| crystal | case | functional | remark | result |
|---|---|---|---|---|
| Ru(0001)-(2×2) with 0.25 ML of O in hcp sites | Cl atom (in Cl3Si; bonded to Si, and to Ru of the surface; one of 4 alike) of the adsorbed product of the step Si2Cl6 → SiCl3* + SiCl3* (SiCl3 = trichlorosilyl), coverage 0.99 per nm² | r²SCAN ΔSCF on r²SCAN+rVV10 geometries | not checked against measurements; the product may have lower forms | ΔBE(Cl 2p3/2) vs. Cl bonded to Si in Si2Cl6(g) (adsorbate-free surface work function Φ added) -1.82 eV; Cl 2p3/2 BE shift, initial-state part (adsorbate-free surface WF added, reference: Cl bonded to Si in gas-phase Si2Cl6) 0.76 eV; Cl 2p3/2 BE shift due to final-state effects, referenced to Cl bound to Si in Si2Cl6 vapor (WF of the adsorbate-free surface added to the BE) -2.58 eV |
| clean amorphous Al2O3 surface | Cl atom (bonded to Si, and to Al of the surface) of intact adsorbed SiMe3Cl, coverage 0.90 per nm² | r²SCAN ΔSCF on r²SCAN+rVV10 geometries | not checked against measurements; one small patch, and a learned potential made the glass; at best metastable, as a reacted form is lower | Cl 2p3/2 XPS chemical shift from Cl bound to Si in gas-phase chlorotrimethylsilane (TMSCl) 1.05 eV; initial-state part of the Cl 2p3/2 shift (relative to Cl bonded to Si in gaseous SiMe3Cl) 2.06 eV; final-state (screening) part of the Cl 2p3/2 shift (relative to Cl bonded to Si in gaseous SiMe3Cl) -1.01 eV |
| OH-terminated m-HfO2(-111) (terminal OH: 2.3 nm⁻², bridging OH: 2.3 nm⁻²) | Cl atom (in Cl3HMoO; bonded to Mo, and to Hf of the surface; one of 2 alike) of the adsorbed product of the step O-MoCl4* + H2O → O-MoCl3(OH)* + HCl (earlier: MoCl5 binds at O-H and loses Cl as HCl), coverage 0.76 per nm² | HSE06 ΔSCF on r²SCAN+rVV10 geometries | not checked against measurements; the product may have lower forms | Cl 2p3/2 core-electron binding energy shift (ΔCEBE) relative to Cl bound to H in an isolated HCl molecule -3.29 eV |
| clean Al(111) surface | Cl atom (in Cl3Ti; bonded to Ti, and to Al of the surface; one of 2 alike) of the adsorbed product of the step TiCl4 → TiCl3* + Cl*, coverage 0.91 per nm² | PBEsol ΔSCF on r²SCAN+rVV10 geometries | not checked against measurements; the product may have lower forms | ΔBE(Cl 2p3/2) vs. Cl bonded to Ti in TiCl4(g) (adsorbate-free surface work function Φ added) -2.92 eV |
| bare TiN(100) | Cl atom (in CH3AlCl; bonded to Al, and to Ti of the surface) of the adsorbed product of the step AlMe2Cl → AlMeCl* + Me*, coverage 0.86 per nm² | r²SCAN ΔSCF on r²SCAN+rVV10 geometries | not checked against measurements; the program warned about the relaxation's electronic state; the product may have lower forms | core-level Cl 2p3/2 binding-energy shift (relative to Cl bonded to Al in gaseous AlMe2Cl, after adding the adsorbate-free surface's work function) -3.01 eV; initial-state part of the Cl 2p3/2 shift (relative to Cl bonded to Al in gaseous AlMe2Cl, after adding the adsorbate-free surface's work function) -0.53 eV; final-state (screening) part of the Cl 2p3/2 shift (relative to Cl bonded to Al in gaseous AlMe2Cl, after adding the adsorbate-free surface's work function) -2.48 eV |